compound & system & theory & remark & result \\
\hline
α-cristobalite SiO2(101) surface with 4.9 single silanol groups per nm² & band of the Si-O stretch of OH bonded to Si (the higher in wavenumber of 2 such; one mode per cell) at the reacting site before the step Hf-O-H* + SiMe3(NMe2) → Hf-O-SiMe3* + HNMe2 (earlier: HfCl4 binds at O-H and loses Cl as HCl, then H2O replaces the grafted group's Cl with OH, releasing HCl (three times)), supercell cross-section 1.6 nm² & r²SCAN+rVV10 & - & average length of the bonds undergoing the stretching vibration 1.616 Å; Cartesian spring constant between the bonded atoms along the internuclear axis 28.1 eV/Å² \\
hydroxylated α-Al2O3(0001), with 15.3 bridging OH per nm² & band of the O-H stretch of hydrogen-bonded OH bonded to two Al (3 modes per cell) at the reacting site after the step O-H* + SiCl4 → O-SiCl3* + HCl, 1.4 nm² cell & r²SCAN+rVV10 & the product may have lower forms & average length of the bonds undergoing the stretching vibration 0.959 Å; Cartesian spring constant between the bonded atoms along the internuclear axis 49.2 eV/Å²; H···Cl hydrogen bond distance 2.25 Å \\
Si3N4 (amorphous, surface NH2: 4.3 nm⁻², surface NH: 4.3 nm⁻²) & band of the antisymmetric Si-C stretch of CH3 bonded to Si (mixed with the rock of CH3 bonded to Si; the lower in wavenumber of 2 such; 2 modes per cell) at the reacting site after the step N-H* + SiMe3(NMe2) → N-SiMe3* + HNMe2, supercell cross-section 1.2 nm² & r²SCAN+rVV10 & one small patch, and a learned potential made the glass; the product may have lower forms & average length of the bonds undergoing the stretching vibration 1.874 Å; Cartesian spring constant between the bonded atoms along the internuclear axis 14.3 eV/Å²; share of the assigned vibration in the band 49 % \\
Si(100)-(2×1) with the dangling bond of each dimer atom saturated by H & band of the Si-N stretch of N bonded to two C and Si (mixed with the N-C stretch of CH3 bonded to N; N-C stretch of CH2 bonded to C and N; one mode per cell) at the reacting site after the step Si-H* + Hf(NEtMe)4 → Si-NEtMe* + HfH(NEtMe)3, supercell cross-section 1.2 nm² & rev-vdW-DF2 & the product may have lower forms & average length of the bonds undergoing the stretching vibration 1.745 Å \\